First-principles data

Task: estimate the PBEsol result for Zr2Ni3 [Cmce].
Answer: bulk modulus 167 GPa

Task: estimate the PBEsol result for InBPSb [P-4m2].
Answer: bulk modulus 70 GPa

Task: estimate the SevenNet-0 (machine-learned potential) result for LaNiCuSi2 [P4/nmm].
Answer: bulk modulus 114 GPa

Q: What does MACE-MPA-0 (machine-learned potential) give for Zr2Rh2GaAl [P-6m2]?
A: The bulk modulus is 143 GPa.

Q: What does SevenNet-0 (machine-learned potential) give for Ca3ScPt4 [P4/mmm]?
A: The bulk modulus is 72 GPa.

Task: estimate the r²SCAN result for BeCd3S4 [P-43m].
Answer: bulk modulus 69 GPa

Q: What does MACE-MPA-0 (machine-learned potential) give for Mg5Pt6Al [Immm]?
A: The bulk modulus is 130 GPa.

Task: estimate the PET-OMAD-S (machine-learned potential) result for Pb6ZnSTe6 [R3m].
Answer: bulk modulus 44 GPa